Formula; System; Method; Remark; Zinc-67 isotropic hyperfine constant [MHz]; Principal ⁶⁷Zn hyperfine coupling constant of smallest magnitude [MHz]; ⁶⁷Zn HFC tensor principal value of intermediate magnitude [MHz]; ⁶⁷Zn HFC tensor principal value of greatest magnitude [MHz]
amorphous Ga-Zn oxide (Ga:Zn = 2:1); "Zn atom (neighbours O at 1.91, 1.94, 1.98 and 2.02 Å; nearest metal Zn at 2.94 Å; 4.19 Å from the defect) at an O vacancy (charge +1; the missing O was bonded to 2 Ga and 2 Zn; nearest metals Zn at 1.8 Å, Zn at 1.8 Å, Ga at 2.1 Å, Ga at 2.4 Å and Ga at 3.5 Å)"; r²SCAN; "not checked against measurements; a learned potential made the glass; the isotropic part lacks core polarization; this form is never the stable one in HSE06"; 27.3; 26.3; 26.7; 29.0
amorphous GaZnO_x (Ga/Zn = 1/5); "Zn atom (neighbours O at 1.92, 1.92 and 1.94 Å; H at 1.80 Å; nearest metal Ga at 2.80 Å; 1.8 Å from the defect) at an O vacancy holding one H (charge 0; as H on metal; the missing O was bonded to 1 Ga and 2 Zn; nearest metals Ga at 1.6 Å, Zn at 1.9 Å, Zn at 1.9 Å, Zn at 2.9 Å and Ga at 3.2 Å)"; HSE06 on r²SCAN geometries; "not checked against measurements; a learned potential made the glass; it may ionize in a larger cell; the isotropic part lacks core polarization; this form is never the stable one in HSE06"; 46.9; 42.2; 42.7; 56.0